Relaxed structures from a DFT study of the ligand transfer F* + AlH(CH3)2 → H* + AlF(CH3)2, which hands H to a top Al atom (originally bonded to 3 O and 3 F) on fluorinated α-Al2O3(0001), with 15.3 F per nm²

They can include metastable forms and reference structures, such as a clean host or a free molecule. Learned potentials proposed many of the starting structures, and made any amorphous part.

A slab (Al43C2F42H7O42), relaxed in r2SCAN+rVV10 with the first 28 atoms held:
136
Lattice="12.5758 0 0 -6.2879 10.891 0 0 0 22.5" pbc="T T F"
F 10.91 0.639 6
F 1.387 1.123 6
F 3.873 1.349 6
F 6.419 2.195 6
F 9.472 2.679 6
F -0.618 2.905 6
F 1.928 3.751 6
F 4.981 4.235 6
F 7.466 4.461 6
F -2.563 5.307 6
F 0.489 5.791 6
F 2.975 6.017 6
F 5.521 6.863 6
F -4.002 7.347 6
F -1.516 7.573 6
F 1.03 8.419 6
F 4.082 8.903 6
F 6.568 9.129 6
F -3.462 9.975 6
F -0.409 10.459 6
F 2.077 10.684 6
Al 5.391 1.038 6.824
Al 0.899 2.593 6.824
Al 8.984 4.149 6.824
Al 4.492 5.705 6.824
Al 0.001 7.261 6.824
Al -4.491 8.817 6.824
Al 3.594 10.373 6.824
Al 2.696 0.519 7.152
Al 10.78 2.074 7.153
Al 6.289 3.63 7.153
Al 1.797 5.187 7.152
Al -2.694 6.742 7.152
Al 5.39 8.298 7.153
Al 0.899 9.854 7.153
O 4.279 0.078 8.068
O 6.778 0.556 8.066
O 9.605 0.924 8.066
O -0.211 1.632 8.066
O 2.288 2.112 8.066
O 5.112 2.479 8.068
O 7.873 3.188 8.066
O 10.372 3.668 8.065
O 0.623 4.035 8.066
O 3.381 4.744 8.065
O 5.88 5.224 8.065
O 8.707 5.591 8.065
O -1.11 6.3 8.065
O 1.389 6.78 8.065
O 4.215 7.147 8.066
O 6.975 7.855 8.065
O -3.103 8.335 8.064
O -0.276 8.704 8.066
O 2.483 9.412 8.066
O 4.981 9.891 8.065
O -4.768 10.26 8.066
Al 0 -0.001 8.881
Al 8.085 1.556 8.882
Al 3.593 3.115 8.879
Al -0.897 4.668 8.881
Al 7.188 6.223 8.882
Al 2.695 7.781 8.882
Al -1.796 9.335 8.881
Al 5.39 1.037 9.428
Al 0.898 2.594 9.425
Al 8.986 4.149 9.426
Al 4.493 5.707 9.425
Al 0.001 7.262 9.425
Al -4.492 8.814 9.424
Al 3.594 10.373 9.426
O 8.363 0.113 10.243
O 11.191 0.483 10.242
O 1.116 0.965 10.244
O 6.699 2.038 10.24
O 9.199 2.517 10.242
O -0.621 3.225 10.24
O 2.208 3.59 10.246
O 4.706 4.073 10.238
O 7.465 4.781 10.24
O -2.285 5.15 10.242
O 0.215 5.63 10.239
O 2.973 6.335 10.242
O 5.8 6.705 10.241
O 8.299 7.184 10.241
O -1.518 7.892 10.242
O 1.308 8.261 10.243
O 3.807 8.74 10.241
O 6.564 9.448 10.238
O -3.181 9.814 10.236
O -0.683 10.297 10.243
O 3.864 1.667 10.252
Al 2.695 0.506 11.152
Al 10.783 2.075 11.164
Al 6.294 3.631 11.16
Al 1.798 5.188 11.16
Al -2.694 6.743 11.165
Al 5.391 8.297 11.163
Al 0.9 9.855 11.165
Al 8.088 1.556 11.479
Al 3.601 3.117 11.473
Al -0.898 4.669 11.476
Al 7.187 6.224 11.478
Al 2.696 7.779 11.478
Al -1.793 9.334 11.478
Al 6.288 10.888 11.478
F 7.057 0.402 12.312
F 9.605 1.242 12.31
F -0.476 1.469 12.311
F 2.565 1.965 12.35
F 5.116 2.792 12.294
F 7.602 3.026 12.309
F -1.921 3.512 12.312
F 0.622 4.35 12.295
F 3.11 4.577 12.314
F 6.157 5.067 12.307
F 8.703 5.909 12.309
F -1.381 6.138 12.309
F 1.668 6.622 12.311
F 4.211 7.463 12.309
F 6.701 7.692 12.308
F -2.826 8.182 12.309
F -0.28 9.023 12.312
F 2.211 9.248 12.311
F 5.259 9.735 12.309
F -4.764 10.566 12.288
F -2.282 10.808 12.304
H 4.791 1.59 14.707
H -0.041 3.113 14.652
H 1.757 0.412 14.896
H 4.429 3.315 14.864
H 1.235 4.317 14.893
Al 2.235 1.927 14.955
C 4.134 2.315 15.193
C 0.891 3.321 15.182
H 0.633 3.375 16.247
H 4.361 2.268 16.266

A slab (Al43C2F42H7O42), relaxed in r2SCAN+rVV10 with the first 28 atoms held:
136
Lattice="12.5758 0 0 -6.2879 10.891 0 0 0 22.5" pbc="T T F"
F 10.91 0.639 6
F 1.387 1.123 6
F 3.873 1.349 6
F 6.419 2.195 6
F 9.472 2.679 6
F -0.618 2.905 6
F 1.928 3.751 6
F 4.981 4.235 6
F 7.466 4.461 6
F -2.563 5.307 6
F 0.489 5.791 6
F 2.975 6.017 6
F 5.521 6.863 6
F -4.002 7.347 6
F -1.516 7.573 6
F 1.03 8.419 6
F 4.082 8.903 6
F 6.568 9.129 6
F -3.462 9.975 6
F -0.409 10.459 6
F 2.077 10.684 6
Al 5.391 1.038 6.824
Al 0.899 2.593 6.824
Al 8.984 4.149 6.824
Al 4.492 5.705 6.824
Al 0.001 7.261 6.824
Al -4.491 8.817 6.824
Al 3.594 10.373 6.824
Al 2.695 0.519 7.152
Al 10.78 2.075 7.153
Al 6.289 3.631 7.152
Al 1.797 5.187 7.153
Al -2.694 6.742 7.153
Al 5.39 8.298 7.153
Al 0.9 9.854 7.152
O 4.28 0.076 8.065
O 6.778 0.557 8.066
O 9.605 0.924 8.066
O -0.21 1.631 8.068
O 2.286 2.11 8.068
O 5.114 2.48 8.064
O 7.873 3.188 8.065
O 10.371 3.668 8.065
O 0.622 4.035 8.065
O 3.382 4.744 8.065
O 5.88 5.224 8.065
O 8.706 5.592 8.065
O -1.11 6.3 8.065
O 1.388 6.78 8.066
O 4.215 7.147 8.065
O 6.974 7.857 8.067
O -3.103 8.336 8.066
O -0.276 8.704 8.065
O 2.483 9.411 8.065
O 4.982 9.89 8.067
O -4.768 10.259 8.067
Al 8.087 1.557 8.882
Al 3.594 3.113 8.879
Al -0.897 4.668 8.881
Al 7.186 6.223 8.882
Al 2.696 7.78 8.882
Al -1.794 9.334 8.879
Al 6.287 10.89 8.885
Al 5.395 1.038 9.423
Al 0.898 2.592 9.427
Al 8.983 4.15 9.425
Al 4.491 5.705 9.425
Al 0.001 7.261 9.425
Al -4.492 8.816 9.425
Al 3.592 10.372 9.426
O 8.361 0.113 10.241
O 11.188 0.484 10.24
O 3.875 1.67 10.235
O 6.698 2.039 10.241
O 9.196 2.518 10.24
O -0.622 3.226 10.24
O 2.206 3.595 10.239
O 4.706 4.074 10.241
O 7.463 4.781 10.242
O -2.286 5.151 10.239
O 0.213 5.629 10.241
O 2.971 6.336 10.241
O 5.798 6.706 10.241
O 8.297 7.184 10.24
O -1.52 7.894 10.237
O 1.306 8.262 10.242
O 3.805 8.738 10.238
O -3.188 9.82 10.243
O -0.686 10.298 10.243
O 1.113 0.955 10.252
O 6.57 9.451 10.252
Al 2.704 0.526 11.141
Al 10.777 2.08 11.163
Al 6.289 3.63 11.164
Al 1.796 5.187 11.163
Al -2.695 6.742 11.16
Al 5.387 8.295 11.163
Al 0.899 9.854 11.164
Al 12.56 0.002 11.487
Al 8.085 1.556 11.478
Al 3.595 3.117 11.475
Al -0.898 4.67 11.478
Al 7.186 6.223 11.477
Al 2.694 7.779 11.478
Al -1.795 9.334 11.474
F 7.054 0.402 12.31
F 9.601 1.243 12.308
F -0.482 1.483 12.302
F 2.554 1.955 12.285
F 5.106 2.795 12.309
F 7.598 3.025 12.31
F -1.932 3.518 12.307
F 0.616 4.352 12.309
F 3.106 4.581 12.311
F 6.156 5.068 12.31
F 8.701 5.911 12.309
F -1.383 6.141 12.307
F 1.664 6.624 12.309
F 4.209 7.461 12.308
F 6.7 7.694 12.309
F -2.829 8.182 12.298
F -0.284 9.023 12.311
F 2.209 9.248 12.309
F 5.239 9.732 12.296
F -2.293 10.802 12.311
F -4.776 10.585 12.353
H -4.443 8.032 14.537
H 6.248 10.697 14.687
H 3.592 1.252 14.821
H 2.106 2.211 14.886
Al -4.749 10.574 14.873
H -2.896 8.764 14.975
C -3.974 8.806 15.147
C 2.582 1.293 15.236
H -4.133 8.515 16.192
H 2.701 1.393 16.322

A slab (Al42F41HO42), relaxed in r2SCAN+rVV10 with the first 28 atoms held:
126
Lattice="12.5758 0 0 -6.2879 10.891 0 0 0 22.5" pbc="T T F"
F 10.91 0.639 6
F 1.387 1.123 6
F 3.873 1.349 6
F 6.419 2.195 6
F 9.472 2.679 6
F -0.618 2.905 6
F 1.928 3.751 6
F 4.981 4.235 6
F 7.466 4.461 6
F -2.563 5.307 6
F 0.489 5.791 6
F 2.975 6.017 6
F 5.521 6.863 6
F -4.002 7.347 6
F -1.516 7.573 6
F 1.03 8.419 6
F 4.082 8.903 6
F 6.568 9.129 6
F -3.462 9.975 6
F -0.409 10.459 6
F 2.077 10.684 6
Al 5.391 1.038 6.824
Al 0.899 2.593 6.824
Al 8.984 4.149 6.824
Al 4.492 5.705 6.824
Al 0.001 7.261 6.824
Al -4.491 8.817 6.824
Al 3.594 10.373 6.824
Al 2.696 0.519 7.152
Al 10.78 2.074 7.153
Al 6.288 3.631 7.154
Al 1.797 5.186 7.154
Al -2.694 6.741 7.152
Al 5.391 8.299 7.152
Al 0.899 9.855 7.152
O 4.28 0.076 8.066
O 6.777 0.557 8.066
O 9.603 0.924 8.065
O -0.213 1.631 8.067
O 2.286 2.111 8.067
O 5.112 2.481 8.066
O 7.872 3.189 8.067
O 10.371 3.667 8.067
O 0.621 4.035 8.067
O 3.381 4.745 8.068
O 5.879 5.224 8.067
O 8.708 5.591 8.066
O -1.109 6.299 8.067
O 1.389 6.779 8.068
O 4.215 7.148 8.067
O 6.978 7.852 8.061
O -3.1 8.335 8.065
O -0.275 8.703 8.066
O 2.482 9.411 8.065
O 4.981 9.893 8.063
O -4.765 10.259 8.061
Al 8.083 1.557 8.882
Al 3.591 3.113 8.883
Al -0.897 4.666 8.883
Al 7.188 6.223 8.881
Al 2.695 7.78 8.88
Al -1.793 9.336 8.881
Al -6.283 10.89 8.882
Al 5.386 1.039 9.427
Al 0.897 2.586 9.43
Al 8.982 4.148 9.428
Al 4.494 5.707 9.428
Al 0.001 7.26 9.427
Al -4.48 8.813 9.416
Al 3.588 10.375 9.42
O 8.356 0.114 10.24
O 11.18 0.471 10.245
O 1.101 0.952 10.244
O 3.864 1.667 10.243
O 6.694 2.041 10.242
O 9.197 2.516 10.245
O -0.621 3.219 10.248
O 2.203 3.594 10.244
O 4.703 4.074 10.243
O 7.461 4.783 10.243
O -2.285 5.147 10.245
O 0.215 5.628 10.245
O 5.797 6.713 10.245
O 8.3 7.184 10.241
O -1.519 7.891 10.243
O 1.308 8.262 10.244
O 3.806 8.747 10.239
O 6.572 9.441 10.212
O -3.184 9.816 10.239
O -0.686 10.297 10.241
O 2.978 6.34 10.25
Al 5.4 8.325 11.149
Al 2.678 0.514 11.162
Al 10.783 2.063 11.167
Al 6.285 3.635 11.164
Al 1.799 5.188 11.167
Al -2.694 6.74 11.164
Al 0.895 9.856 11.161
Al 8.08 1.559 11.475
Al 3.589 3.106 11.477
Al -0.898 4.662 11.479
Al 7.182 6.234 11.477
Al 2.7 7.787 11.477
Al -1.8 9.337 11.476
Al 6.257 10.833 11.486
H 5.288 9.714 12.241
F 7.051 0.404 12.309
F 9.591 1.238 12.313
F -0.5 1.426 12.321
F 2.556 1.952 12.311
F 5.106 2.8 12.312
F 7.596 3.028 12.311
F -1.918 3.501 12.317
F 0.618 4.358 12.315
F 3.108 4.577 12.313
F 6.155 5.077 12.312
F 8.695 5.915 12.313
F -1.386 6.13 12.314
F 1.679 6.629 12.316
F 4.221 7.526 12.327
F 6.703 7.714 12.307
F -2.824 8.179 12.312
F -0.284 9.025 12.311
F 2.208 9.256 12.31
F -4.784 10.555 12.307
F -2.293 10.802 12.31
